DFT results

crystal  symmetry  functional  remark  E_f [eV per atom]
tetragonal MnCo3Al2  No. 123  r²SCAN  -  -0.41
orthorhombic Cs2SnBr2Cl2I2  No. 69  r²SCAN  -  -1.51
tetragonal Ti3Mo2Al  No. 123  optB88-vdW  doubtful: it includes the strain energy of another functional's geometry  -0.25
orthorhombic Mg2CdHgZn4Te8  No. 38  SG4  -  -0.40
monoclinic Sc6Bi2SbSe3  No. 12  optPBE-vdW  -  -1.20
tetragonal Ti2Rh8Zn3InGa2  No. 139  SG4  doubtful: it includes the strain energy of another functional's geometry  -0.68
rhombohedral Zr2GaN  No. 160  SevenNet-l3i5 (machine-learned potential)  -  -1.14
monoclinic NbIr  No. 11  optPBE-vdW  doubtful: it includes the strain energy of another functional's geometry  -0.54